Computed values

HSE06 gives cubic AlF6NaTl2 (space group Fm-3m) a lattice constant a of 8.416 Å, a density of 6.382 g/cm³ and a mean distance to the nearest neighbour of 2.115 Å.